Calculations on the (210) surface of silicon (Si) in No. 227 (18.2 Å slab, with a stepped cut in a cell of 6.66 × 10.18 Å at 103°, for the Si atom 1.25 Å below the outermost atom) with r²SCAN yield a q_Bader of 0.01 e and a nearest-neighbour Si-Si distance of 2.345 angstrom.
With r²SCAN, we obtain for the (111) surface of ruthenium aluminide (RuAl) in No. 221 (uppermost Ru in a slab model cut with steps, 15.5 Å thick, lateral cell dimensions 4.22 by 7.30 Å) (remark: r2SCAN probably overstates the clean faces' magnetism) a q_Bader of -1.02 e, a minimum Ru-Al distance of 2.457 angstrom and a local magnetic moment of 1.48 μB.